{"formula": "α-cristobalite SiO2(101) with 2.4 OSiMe3 and 2.4 OH per nm²", "case": "band of the Si-O stretch of OH bonded to Si (one mode per cell) at the reacting site after the step O-H* + HfCl4 → O-HfCl3* + HCl, 1.6 nm² cell", "xc": "GGA-PBEsol", "remark": "not checked against measurements; one of several forms of this termination; the product may have lower forms; rough, from few k-points", "absolute IR intensity A per cell (E ∥ surface, both directions summed) [km/mol]": 55}
{"formula": "uncoated rutile-phase TiO2(110)", "case": "ordered monolayer of the phosphonic acid C18H39O3P (R-PO(OH)2 → RPO3H* + H*, R = octadecyl, H* on a surface anion), 5.23 molecules per nm², 2 per cell", "xc": "rev-vdW-DF2", "remark": "sensitive to the slab's thickness; not every molecule is bonded to the surface; protons moved, so the layer isn't quite the equation's product", "number of gauche dihedrals in the tail chains [per cell]": 0, "mean molecule–substrate bond count [per molecule]": 1, "average adsorbate–substrate bond length d(O–Ti) [Å]": 2.08}
{"formula": "amorphous In-Ga oxide (In:Ga = 1:5)", "case": "O atom (bonded to 1 In and 2 Ga; 3.51 Å from the defect) at an O vacancy (charge +2; the missing O was bonded to 3 Ga; nearest metals Ga at 1.7 Å, Ga at 2.1 Å, Ga at 2.2 Å, Ga at 2.5 Å and Ga at 3.3 Å)", "xc": "HSE06 on r²SCAN geometries", "remark": "such values missed their lab check; a learned potential made the glass; the sign means little, as η is near 1", "¹⁷O quadrupole coupling constant (C_Q) [MHz]": 4.76}
{"formula": "interstitial Cl inside the layer in free-standing monolayer ZrNCl (β)", "xc": "r²SCAN+rVV10 with spin–orbit coupling", "remark": "the same atoms are lower as another defect; its charges may be different centres; such values missed their lab check", "(0/-) charge transition level above the VBM [eV]": 2.01, "(0/-) charge transition level below the CBM [eV]": 0.18, "position of the 0/-1 defect transition level relative to E_vac [eV]": -4.93}
{"formula": "adsorbed CN on Al/Cu-terminated η2-CuAl(001), axes b < c < a", "case": "1.23 nm² cell", "xc": "r²SCAN+rVV10//rev-vdW-DF2", "remark": "not checked against measurements; lies above a mixture of thinner and denser layers in rev-vdW-DF2", "ΔEf per adsorbate at θ = 4.9 nm⁻² (ref. CH4(g), NH3(g), H2(g)) [eV]": 2.49}
{"formula": "hydroxylated monoclinic HfO2(-111), with 2.3 terminal OH and 2.3 bridging OH per nm²", "case": "surface O atom (bonded to H and Hf, and to S of the adsorbate; accepting an H bond from O; 0.1 Å above the adsorbate-free surface's top heavy atom) beside intact adsorbed SF4, coverage 0.76 per nm²", "xc": "PBEsol ΔSCF on r²SCAN+rVV10 geometries", "remark": "its lab check passed, but had no case like this; partly dissociated, with a bond stretched by over 18%; at best metastable, as a reacted form is lower", "EB(O 1s) (adsorbate-free surface E_vac = 0, calibrated to one experimental line) [eV]": 537.23, "O 1s CLS relative to the substrate component [eV]": 1.88}
{"formula": "halite-structured Al0.67Sc0.33N with a cation-site Zn occupancy of 2.08% and an anion-site O occupancy of 2.08%", "case": "stress-free, one quasi-random Al31Sc16ZnN47O cell", "xc": "HSE06 on r²SCAN+rVV10 geometries", "remark": "this method missed its lab check", "computed band gap (counting any defect levels) [eV]": 2.66}
{"formula": "reaction TiCpCl3* → TiCpCl2* + Cl* on Si-terminated C54-TiSi2(111) precovered with 7.3 CH3 per nm²", "case": "1.36 nm² cell", "xc": "harmonic transition-state theory on optB88-vdW//rev-vdW-DF2", "remark": "the same calculation in rev-vdW-DF2 missed its lab check on clean surfaces' barriers; the surface itself rearranges; the layer rearranges into a lower form than its reference; the barrier may be too high, as the path starts above the reactants' lowest state; counts from the reactant's rearranged layer; the top may be too high, as its layer is in a higher form than the reactant's; may include a further rebuilding of the surface; may be too fast, as any rise to the separated fragments isn't counted", "base-10 logarithm of the forward reaction rate constant in s⁻¹ at 200 °C": -0.5, "base-10 logarithm of the forward reaction rate constant in s⁻¹ at 300 °C": 1.7, "base-10 logarithm of the forward reaction rate constant in s⁻¹ at 400 °C": 3.3}
{"formula": "beta-Ga2O3", "sg": "C2/m, no. 12", "case": "calcium-hydrogen pair (Ca(Ga)–H(i)), charge 0, on the Ga site with 6 O at 1.94 to 2.07 Å, atom: O with 2 Ga at 1.79 to 1.80 Å and 1 Ca at 2.15 Å, 2.2 Å from the defect", "xc": "r²SCAN", "QTAIM atomic charge of O in the ground state [e]": -1.33, "shift in the QTAIM atomic charge of O from its value in the defect-free crystal [e]": -0.03}
{"formula": "otherwise hydrogen-covered germanium (001)-(2×1) surface", "case": "reaction I* + H* → HI(g) (recombinative desorption) at neighbouring atoms of two dimers in one row (Ge-I and Ge-H), 2.56 nm² cell", "xc": "HSE06-D3(BJ)//r²SCAN+rVV10 with a ωB97M-V cluster correction", "remark": "r2SCAN+rVV10 missed its lab check on barriers; no saddle was found", "activation barrier [eV]": 2.81}
{"formula": "clean Al(111) surface", "case": "Xe atom (no bond to the surface) of reacted XeF2 (split into Xe (with no bond to the surface) and 2 × F (on Al)), coverage 0.91 per nm²", "xc": "RPBE ΔSCF on r²SCAN+rVV10 geometries", "remark": "not checked against measurements; other products may be lower", "shift in Xe 3d5/2 core ionisation energy (binding energy plus adsorbate-free surface work function) relative to xenon attached to 2 F in XeF2 gas [eV]": -5.19}
{"formula": "TaN(100) (cubic, clean, distorted)", "case": "C atom (bonded to 3 H and Si; one of 3 alike) of intact adsorbed SiHMe3, coverage 0.65 per nm²", "xc": "PBEsol ΔSCF on r²SCAN+rVV10 geometries", "remark": "not checked against measurements; the thin slab distorts; the surface is metastable, as it has a lower form; the slab is probably too thin, so it may be 0.4 eV off; at best metastable, as a reacted form is lower; the hole is probably overscreened in this small cell", "core-level C 1s binding-energy shift (relative to C bonded to 3 H and Si in gaseous SiHMe3, after adding the adsorbate-free surface's work function) [eV]": -1.15}
{"formula": "amorphous indium gallium zinc oxide with an atomic ratio of In:Ga:Zn = 2:3:1", "case": "11 non-hydroxyl O atoms (those within 4 Å of the defect) at interstitial H (charge -1; as a hydroxyl; nearest metals Ga at 2.3 Å, In at 2.7 Å, In at 2.8 Å, In at 3.1 Å and Ga at 3.2 Å)", "xc": "r²SCAN", "remark": "not checked against measurements; a learned potential made the glass; it may ionize in a larger cell; metals trap two of the electrons, and in HSE06 such forms are almost never as stable as charge +1; without the cell's charged background, about 0.2 eV higher per unit of positive charge", "mean initial-state ΔEB(O 1s) relative to the same atoms with no defect [eV]": 0.05}
{"formula": "(La, Cl) co-doped rutile TiO2 with 1 La replacing Ti and 1 Cl replacing O in 16 formula units", "case": "lowest arrangement found, stress-free, space group Cm, the ideal rutile cell's axes a ≤ b", "xc": "GGA-PBEsol", "remark": "the same calculation in r2SCAN+rVV10 missed its lab check; the rutile cell can't hold a distortion that may lower it; functionals disagree on whether it's polar; the cell is polar, so this may be a frozen ferroelectric's response; its symmetry isn't settled; undoped rutile TiO2 comes out much too soft", "polar soft-mode frequency ωSM along a [cm⁻¹]": -14, "soft-mode frequency ωs in the b direction [cm⁻¹]": -14, "soft-mode frequency ωs in the c direction [cm⁻¹]": 82, "fractional soft-mode contribution to ε_ion along a": 0.53, "soft-mode share of the b-axis lattice permittivity": 0.53, "relative weight of the soft mode in the phonon part of the permittivity (E ∥ c)": 0.31}
{"formula": "clean Ru(0001) surface", "case": "band of the skeletal bend at C bonded to O and Ru (mixed with the skeletal bend at Ru bonded to C and 9 Ru; 2 modes per cell) at the reacting site after the step W(CO)6 → W(CO)5* + CO*, 1.0 nm² cell", "xc": "r²SCAN+rVV10", "remark": "not checked against measurements; the product may have lower forms", "out-of-plane IR intensity per cell [km/mol]": 0.3}
{"formula": "an extra Li atom in amorphous TeO2", "case": "charge +1, mean over cells", "xc": "HSE06 on r²SCAN geometries", "remark": "not checked against measurements; a learned potential made the glass", "Em for migration 10 Å away from the lowest-energy site [eV]": 0.99}
{"formula": "bare Au(111)", "case": "ordered monolayer of the phosphonic acid C11H25O3P (R-PO(OH)2 → RPO3H* + ½ H2, R = undecyl), 4.58 molecules per nm², 1 per cell", "xc": "BEEF-vdW on rev-vdW-DF2 geometries", "remark": "not checked against measurements; without the herringbone reconstruction", "per-molecule reaction energy ΔEr (from the uncoated surface and gaseous reactant, ΔEr < 0 favorable) [eV]": -0.64, "substrate workfunction (WF) before SAM deposition [eV]": 5.34}
{"formula": "adlayer of Cp on Al/Cu-terminated θ-CuAl2(101)", "case": "1.88 nm² cell", "xc": "RPBE//rev-vdW-DF2", "remark": "not checked against measurements", "ΔEf per adsorbate at 4.8 nm^-2 vs. CH4(g) and H2(g), mean [eV]": 7.39, "ΔEf per adsorbate at 5.3 nm^-2 vs. CH4(g) and H2(g), mean [eV]": 7.64}
{"formula": "Al(CH3)2BrCl adsorbed on Al-terminated D023-ZrAl3(110)", "xc": "RPBE//rev-vdW-DF2", "remark": "the same calculation in rev-vdW-DF2 missed its lab check", "formation energy E_f with respect to solid aluminum and gaseous HBr, CH4, HCl and H2 [eV]": -1.73}
{"formula": "4H-SiC", "sg": "P63mc, no. 186", "case": "silicon-oxygen pair (Si(C)–O(i)), on the quasi-cubic site of C, net spin 0 μB at charge +2 and 1 μB at charge +1, in a metastable form at charge +2", "xc": "HISS", "remark": "one charge is never the lowest (negative U); such values missed their lab check", "vertical PL energy, conduction band electron captured by the defect at q = +2 [eV]": 0.69, "vertical optical ionization energy, electron to the conduction band, initial charge state +1 [eV]": 3.43, "vertical PL energy, valence band hole captured by the defect at q = +1 [eV]": 0.26, "vertical hole photoionization energy of the defect in charge state +2 [eV]": 2.99}
{"formula": "hydroxylated monoclinic ZrO2(-111), with 4.5 bridging OH per nm²", "case": "Al atom (bonded to 2 C and Cl, and to 2 O of the surface) of intact adsorbed AlMe2Cl, coverage 0.75 per nm²", "xc": "PBEsol ΔSCF on r²SCAN+rVV10 geometries", "remark": "its lab check passed, but had no case like this; partly dissociated, with a bond stretched by over 18%; its calibration, in a metal, may not carry over; a bond of the surface opens", "EB(Al 2p3/2) (adsorbate-free surface E_vac = 0, calibrated to one experimental line) [eV]": 77.61}
{"formula": "wurtzite ZnO", "case": "silver-silicon pair (Ag(Zn)–Si(Zn)), charge +2, spin 1/2, about C1 symmetry", "xc": "HSE", "sum of Ag atomic spin populations [electrons]": 0.42, "sum of O atomic spin populations [electrons]": 0.56, "sum of Si atomic spin populations [electrons]": 0.00, "sum of Zn atomic spin populations [electrons]": 0.02}
{"formula": "single palladium adatom at the B-type step edge, with its triangular microfacet, on iridium (111)", "xc": "transition-state theory on PBEsol with r²SCAN+rVV10's prefactor", "remark": "the same calculation in r2SCAN+rVV10 missed its lab check on barriers", "hopping rate per path for step descent at 25 °C [s⁻¹]": 980, "hopping rate per path for step descent at 100 °C [s⁻¹]": 71000, "hopping rate per path for step descent at 250 °C [s⁻¹]": 9.3e+06, "hopping rate per path for step descent at 400 °C [s⁻¹]": 1.4e+08}
{"formula": "GaAl7N8", "sg": "Cm", "case": "Nb on Al's site, an ordered alloy, on the 4b site with 4 N neighbours at a mean 1.89 Å", "xc": "HSE", "nearest-neighbour Nb–N distance, charge state +2 [Å]": 1.92, "displacement of Nb from the lattice site in charge state +2 [Å]": 0.05, "nearest-neighbour Nb–N distance, charge state +1 [Å]": 1.97, "displacement of Nb from the lattice site in charge state +1 [Å]": 0.14, "nearest-neighbour Nb–N distance, charge state 0 [Å]": 2.04, "displacement of Nb from the lattice site in charge state 0 [Å]": 0.25}